Computed values

According to PET-OMat-S (machine-learned potential), Cd<sub>6</sub>Te<sub>4</sub>SSe (space group Cm, #8) has a B<sub>0</sub> of 38 GPa.